Simulation summary

Calculations on tetragonal intermetallic YHf5In8 (P4/mbm) (two widely spaced dopants) with MS-PBEl yield a N(E) within ~0.4 eV of EF of 0.635 states/eV per atom.
Calculations on Ti6CuAl2 (P-62m) with DFT (LDA) yield a N(E) within ~0.4 eV of EF of 1.160 states/eV per atom.
Calculations on antiperovskite MgCo3C with optPBE-vdW yield a N(E) within ~0.4 eV of EF of 0.899 states/eV per atom, an electron spin polarization in an energy window around EF of -25.19 % and a maximum site-projected spin moment of 0.381 Bohr magnetons.
With r2SCAN+rVV10, we obtain for Ni on the Al site in cubic intermetallic YbAl2 (Fd-3m) (1-in-16 replacement) a N(E) within ~0.4 eV of EF of 2.945 states/eV per atom.
Calculations on substitutional Sb (site 1 of 2) in 4H hexagonal Ag (1-in-36 replacement) with AM05 yield a N(E) within ~0.4 eV of EF of 0.289 states/eV per atom.
Calculations on Ti4Ni2O (Fd-3m) with DFT-HSE06 yield a N(E) within ~0.4 eV of EF of 0.401 states/eV per atom, an electron spin polarization in an energy window around EF of 25.34 % and a maximum site-projected spin moment of 0.557 Bohr magnetons.
With DFT-PBEsol, we obtain for Hf on the Sr site in tetragonal Sr4YSe5 (strontium yttrium selenide) (I4/m) (1-in-16 replacement) a N(E) within ~0.4 eV of EF of 0.258 states/eV per atom.
With DFT-r2SCAN, we obtain for Pt on the Ag site in tetragonal intermetallic Au2Ag (I4/mmm) (1-in-9 replacement) (remark: doubtful) a N(E) within ~0.4 eV of EF of 0.238 states/eV per atom.